As2OSeS (P1) by HISS (remark: doubtful: it includes the strain energy of another functional's geometry) -> energy of mixing from As2OS2 and As2OSe2 in the P1 structure 14.51 meV/atom